Calculated properties

Formula, Space group, Case, Functional, Remark, Result
formation of CH3C* and H* from adsorbed CH3CH on (010)-oriented ScSi with Sc/Si surface termination (Miller indices for c < a < b), -, -, rev-vdW-DF2, -, C-H distance in the transition state (breaking bond) 1.60 Å; magnitude of the transition state's imaginary frequency (rigid slab) 1040 cm-1; net Bader charge on the adsorbate in the transition state -1.85 e; zero-point correction to the forward barrier -0.13 eV
"AlMe2(OiPr) adsorbed on hydroxylated monoclinic ZrO2(-111), with 4.5 bridging OH per nm²", -, "molecular adsorption, coverage 0.75 nm⁻²", r²SCAN+rVV10, "not checked against measurements; counts from the monomer, though the vapour can be largely dimers; a bond of the surface opens", adsorption energy (negative if bound) -3.15 eV
reactant complex of the gas-phase oxidative addition Rh(acac)(CO) + HCl → RhH(acac)Cl(CO), -, singlet; acac: acetylacetonate, ωB97M-V//ωB97X-D3(BJ), not checked against measurements, enthalpy at 298 K relative to the separated reactants -77.2 kJ/mol
anatase TiO2 with 4 In for Ti and 2 O vacancies in 8 formula units, -, "lowest arrangement found, stress-free, space group C2/m", PBEsol, not checked against measurements; the anatase cell is partly reconstructed, "lowest zone-center optical phonon (22-atom cell, no LO-TO splitting) 56 cm-1; highest zone-center optical phonon (22-atom cell, no LO-TO splitting) 933 cm-1"
glassy AlOF, -, "reaction Al* + 3 F* + 2 SiI4(g) → Al vacancy + AlFI2(g) + 2 SiFI3(g) at a top Al atom (originally bonded to 4 F and 2 O), rebuilt surface geometry, in-plane cell area 1.39 nm²", ωB97M-V//r²SCAN+rVV10, r2SCAN+rVV10 missed its lab check on which materials etch; one site of one small amorphous model, overall reaction energy per atom removed 4.90 eV
Zr on the Ga site at the 180° domain boundary on the (21-30) plane in wurtzite GaN, -, "array of kinks spaced 2.5 cells apart on an IDB*, wall moves as the kinks move, defect of charge +1, wall area 87 Å²/defect", HSE06 on r²SCAN+rVV10 geometries, "not checked against measurements; uncorrected for its images' field, which can attract the wall", binding energy to the wall (positive if they attract) 0.139 eV; size of its energy difference between the two domains 0.000 eV
amorphous indium gallium zinc oxide with an atomic ratio of In:Ga:Zn = 1:3:6, -, "O atom (of a hydroxyl; neighbours Zn at 2.00 Å (which has 4 O), Zn at 2.12 Å (5 O), Zn at 2.19 Å (5 O); H at 0.990 Å; 0.99 Å from the defect) at interstitial H (charge +1; as a hydroxyl; nearest metals Zn at 2.4 Å, Zn at 2.5 Å, Zn at 2.6 Å, Zn at 2.8 Å and Zn at 2.9 Å), spectral broadening 1 eV, measured ZnO peak used as the energy calibration standard", LAK with a full core hole on r²SCAN geometries, such values missed their lab check; a learned potential made the glass; includes a lasting rearrangement of the glass, onset of the O K-edge absorption (where the cross-section reaches 0.25 Mb) 533.52 eV; centroid of the O K-edge absorption (over 528 to 548 eV) 539.24 eV; peak energy of the O K-edge absorption (1st of 2 peaks) 535.3 eV; peak energy of the O K-edge absorption (2nd of 2 peaks) 537.6 eV
rock-salt-structured MgO with Mg-site Ca substitution (8 in 16 f.u.), -, "single quasi-random supercell, zero stress", PBEsol, not checked against measurements, energy relative to 0.5 rock-salt MgO + 0.5 rock-salt CaO 198.6 meV per formula unit
Br substituting for one Si atom at a depth of 3.1 Å in Si-terminated C54 TiSi2(111), -, axes chosen so that a < b < c, RPBE on rescaled rev-vdW-DF2 geometries, the same calculation in rev-vdW-DF2 missed its lab check on pure metals; the clean surface is partly reconstructed, "substitution energy (Br taken from gaseous HBr minus ½ H2, Si returned to solid Si) 2.81 eV; segregation energy (from the like site 4.4 Å deep, negative if this site is favored) -0.01 eV"
diamond cubic Si, -, "platinum–oxygen defect pair (Pt_Si–O_i), charge +1, spin 1/2, about Cs symmetry, nucleus: Si with 1 Pt at 2.33 Å and 3 Si at 2.35 to 2.37 Å, 2.33 Å from the atom with the most spin", r²SCAN on HSE06 geometries, probably depends on the cell's size, net spin on the atom (in its Voronoi cell) 0.104 electrons
the reaction CO2* → CO* + O* on Al/Ni-terminated NiAl(110), -, -, optB88-vdW//rev-vdW-DF2, not checked against measurements, reaction energy (each species adsorbed separately) -0.69 eV
tetragonal Ga4Ba, I4/mmm, at the r2SCAN equilibrium geometry, PBEsol, -, "product ρλ of resistivity and mean free path (constant mean free path, along a) 15.8 ×10⁻¹⁶ Ω m²; product ρλ of resistivity and mean free path (constant mean free path, along c) 29.4 ×10⁻¹⁶ Ω m²; product ρλ of resistivity and mean free path (constant mean free path, from the conductivity's mean over directions) 18.7 ×10⁻¹⁶ Ω m²"
adlayer of Cp on Al-terminated γ-TiAl(110), -, lateral cell area: 1.83 nm², RPBE//rev-vdW-DF2, not checked against measurements, "mean formation energy per adsorbate (3.8 per nm², against CH4(g) and H2(g)) 7.09 eV; mean formation energy per adsorbate (4.4 per nm², against CH4(g) and H2(g)) 7.17 eV"
C9H6NO⁻ anion in water, -, "singlet; ligand, in any protonation state: 8-hydroxyquinolinate", ωB97M-V/SMD//B3LYP-D4 with no outer waters, -, HOMO energy -7.036 eV; LUMO energy (may be a diffuse state) 0.799 eV; continuum solvation energy -272.2 kJ/mol; dipole moment (about the center of mass) 12.51 D
CuAu-ordered GaAlAs2, P-4m2, "Au on Al's site, an ordered alloy", DD-RSH-CAM, "spin-orbit coupling matters here, and is left out; less sure for a partly filled d or f shell", transition level above valence band (+1/0) 0.20 eV; transition level below conduction band (+1/0) 1.83 eV; transition level above valence band (0/-1) 0.61 eV; transition level below conduction band (0/-1) 1.42 eV; transition level above valence band (-1/-2) 1.03 eV; transition level below conduction band (-1/-2) 1.01 eV
"otherwise bare NiSi(010) slab (Pnma, with b the smallest lattice parameter) carrying 3.5 Cl adatoms per nm²", -, A = 1.13 nm² per surface cell, r²SCAN+rVV10, the starting surface has a lower form, mean Bader charge (added Cl bonded to 1 Si) -0.75 e; mean Cl-Si bond length (added Cl bonded to 1 Si) 2.069 Å